At the r2SCAN meta-GGA level, orthorhombic Cd3SeTe2 in C222 (-3% isotropic strain within the (100) plane) shows a maximum first-shell Se–neighbour separation r_max of 2.693 Å and a strain perpendicular to the (100) plane of 3.514 %.

At the DFT (PBEsol) level, In6Se7 in P21/m (at 0.5 GPa) shows a maximum first-shell Se–neighbour separation r_max of 3.087 Å and a volumetric change of -1.193 %.

According to DFT (PBEsol), orthorhombic ordered Hg0.25Zn0.75S0.5Se0.5 in Amm2 (+1% isotropic strain within the (010) plane) has a maximum first-shell Se–neighbour separation r_max of 2.600 Å and a strain perpendicular to the (010) plane of -0.828 %.

According to DFT (PBEsol), NbMo2Se4 in C2/m (+2% uniaxial strain along [001]) has a maximum first-shell Se–neighbour separation r_max of 2.731 Å and a mean transverse strain ε_trans of -0.624 %.

At the r2SCAN+D3(BJ) level, W3MoSe3Te5 in Pm (+1.6% uniaxial strain along [010]) shows a maximum first-shell Se–neighbour separation r_max of 2.694 Å.

According to DFT (PBE), orthorhombic GeSc2SeTe3 in Imm2 (+1.5% isotropic strain within the (100) plane) has a maximum first-shell Se–neighbour separation r_max of 2.898 Å and a strain perpendicular to the (100) plane of -0.327 %.

At the PBE+D3(BJ) level, orthorhombic ordered MoSe1.5Te0.5 in Pmm2 (-2.25% isotropic strain within the (010) plane) shows a maximum first-shell Se–neighbour separation r_max of 2.527 Å and a strain perpendicular to the (010) plane of 1.051 %.

At the rVV10 level, Ge4SSe3 in Pm (+3.6% uniaxial strain along [100]) shows a maximum first-shell Se–neighbour separation r_max of 2.639 Å and a mean transverse strain ε_trans of -1.040 %.

At the PBE+D3(BJ) level, monoclinic ordered P2S1.5Se1.5 in Cm (-1.2% isotropic strain within the (001) plane) shows a maximum first-shell Se–neighbour separation r_max of 2.580 Å and a strain perpendicular to the (001) plane of 0.596 %.

At the DFT (PBEsol) level, NbSe2F in Amm2 (at 8 GPa) shows a maximum first-shell Se–neighbour separation r_max of 2.436 Å and a volumetric change of -12.93 %.

At the PBE+D3(BJ) level, monoclinic ordered WS0.75Se1.25 in Cm ([010] axis strained uniaxially by -1.5%) shows a maximum first-shell Se–neighbour separation r_max of 2.546 Å and a mean transverse strain ε_trans of 0.248 %.

According to PBE+D3(BJ), α-Bi2SeO5 ([001] axis strained uniaxially by +1%) has a maximum first-shell Se–neighbour separation r_max of 1.755 Å and a mean transverse strain ε_trans of -0.306 %.

According to r2SCAN+D3(BJ), ZrSe3 in P21/m (+1.5% uniaxial strain along [100]) has a maximum first-shell Se–neighbour separation r_max of 2.914 Å and a mean transverse strain ε_trans of -0.223 %.

According to PBE+D3(BJ), monoclinic ZrSSe in C2/m ([010] axis strained uniaxially by +1.5%) has a maximum first-shell Se–neighbour separation r_max of 2.707 Å and a mean transverse strain ε_trans of -0.269 %.

At the rev-vdW-DF2 level, SnGeSe2 in Pmc21 (-0.75% biaxial strain in the (001) plane) shows a maximum first-shell Se–neighbour separation r_max of 2.849 Å and a strain perpendicular to the (001) plane of 0.292 %.

At the DFT-LDA level, monoclinic ordered Mg0.375Cd0.5Hg0.125Se in Pm (+1% isotropic strain within the (010) plane) shows a maximum first-shell Se–neighbour separation r_max of 2.630 Å and a strain perpendicular to the (010) plane of -1.099 %.

At the PBE+D3(BJ) level, monoclinic ordered WS1.25Se0.75 in Pm (-1% isotropic strain within the (001) plane) shows a maximum first-shell Se–neighbour separation r_max of 2.525 Å and a strain perpendicular to the (001) plane of 0.356 %.

According to PBE+D3(BJ), monoclinic ordered W0.75Mo0.25Se1.5Te0.5 in Pm (-1.6% isotropic strain within the (001) plane) has a maximum first-shell Se–neighbour separation r_max of 2.535 Å and a strain perpendicular to the (001) plane of 0.689 %.

According to DFT (PBEsol), orthorhombic GaInHgSe4 in Aem2 has a maximum first-shell Se–neighbour separation r_max of 2.687 Å.

At the DFT (PBE) level, ZnHgSeTe in Pmm2 (-0.5% biaxial strain in the (100) plane) shows a maximum first-shell Se–neighbour separation r_max of 2.719 Å and a strain perpendicular to the (100) plane of 0.413 %.

According to PBE+D3(BJ), monoclinic ordered Hf0.5Zr0.5SSe in Cm ([001] axis strained uniaxially by +0.75%) has a maximum first-shell Se–neighbour separation r_max of 2.699 Å and a mean transverse strain ε_trans of -0.133 %.

According to r2SCAN meta-GGA, In2SeS in Pmn21 (+0.8% biaxial strain in the (001) plane) has a maximum first-shell Se–neighbour separation r_max of 2.673 Å and a strain perpendicular to the (001) plane of -0.248 %.

At the rev-vdW-DF2 level, Ge2SSe in P21/m (-0.75% uniaxial strain along [010]) shows a maximum first-shell Se–neighbour separation r_max of 2.601 Å and a mean transverse strain ε_trans of 0.356 %.

At the r2SCAN+D3(BJ) level, triclinic Zr3Se2S4 in P-1 (+0.5% isotropic strain within the (001) plane) shows a maximum first-shell Se–neighbour separation r_max of 2.695 Å and a strain perpendicular to the (001) plane of -0.232 %.

According to DFT (PBEsol), monoclinic ordered PbSe0.6Te0.4 in C2/m (-1% isotropic strain within the (001) plane) has a maximum first-shell Se–neighbour separation r_max of 3.099 Å and a strain perpendicular to the (001) plane of 0.781 %.

According to r2SCAN+D3(BJ), triclinic ordered Sb2Se0.5Te2.5 in P1 (+0.5% isotropic strain within the (010) plane) has a maximum first-shell Se–neighbour separation r_max of 2.861 Å and a strain perpendicular to the (010) plane of -0.361 %.

According to PBE+D3(BJ), monoclinic ordered NbWS3.5Se0.5 in Pm ([100] axis strained uniaxially by -1.2%) has a maximum first-shell Se–neighbour separation r_max of 2.572 Å and a mean transverse strain ε_trans of 0.201 %.

According to r2SCAN meta-GGA, orthorhombic Nb2Pd3Se8 in Pbam (+1% isotropic strain within the (001) plane) has a maximum first-shell Se–neighbour separation r_max of 2.668 Å and a strain perpendicular to the (001) plane of -0.174 %.

At the PBE+D3(BJ) level, NbW3Se8 in Imm2 (+1% biaxial strain in the (010) plane) shows a maximum first-shell Se–neighbour separation r_max of 2.591 Å and a strain perpendicular to the (010) plane of -0.348 %.

At the rev-vdW-DF2 level, Ga4TeSe2S in Cm (-2.4% biaxial strain in the (001) plane) shows a maximum first-shell Se–neighbour separation r_max of 2.462 Å and a strain perpendicular to the (001) plane of 1.871 %.

According to PBE+D3(BJ), monoclinic ordered W0.5Mo0.5S1.75Se0.25 in Pm (-1.5% isotropic strain within the (001) plane) has a maximum first-shell Se–neighbour separation r_max of 2.517 Å and a strain perpendicular to the (001) plane of 0.808 %.

According to PBE+D3(BJ), monoclinic ordered In0.75Ga0.25Se in Pm ([100] axis strained uniaxially by -2.4%) has a maximum first-shell Se–neighbour separation r_max of 2.661 Å and a mean transverse strain ε_trans of 0.658 %.